Computed values

According to r²SCAN, a free-standing 0.2 nm thick (100) film of Nb3Al (Pm-3n) (1 atomic layer, both faces Al/Nb-terminated, in a competing spin state with moments of up to 0.97 μB that sum to 0.97 μB) (remark: magnetic here, unlike the bulk, perhaps spuriously; functionals differ widely on its moments) has an E − E_ref per 3-atom cell (ref. = spin state with local moments up to 0.96 μB and a summed moment of 0.96 μB) of 0.00 eV.